BaN10Si7 (Pc, monoclinic) by r2SCAN → optical dielectric constant 4.08, ionic part of the relative permittivity 7.77, refractive index 2.02, birefringence 0.016, reflectivity below the band gap 0.114, high-frequency polarizability α_∞ 25.8 Å³ per formula unit
CrF4Na (P21/c, monoclinic) by HSE06 → optical dielectric constant 2.17, refractive index 1.47, birefringence 0.018, reflectivity below the band gap 0.037, high-frequency polarizability α_∞ 4.98 Å³ per formula unit
Cl2O6Pb2PdSe2 (P21/c, monoclinic) by r2SCAN → optical dielectric constant 4.43, ionic part of the relative permittivity 9.66, refractive index 2.10, birefringence 0.049, reflectivity below the band gap 0.127, high-frequency polarizability α_∞ 30.6 Å³ per formula unit
Cs4O5Sb2 (Cm, monoclinic) by r2SCAN and r2SCAN+rVV10 → optical dielectric constant 3.22, ionic part of the relative permittivity 5.98, refractive index 1.79, birefringence 0.059, reflectivity below the band gap 0.081, high-frequency polarizability α_∞ 29.4 Å³ per formula unit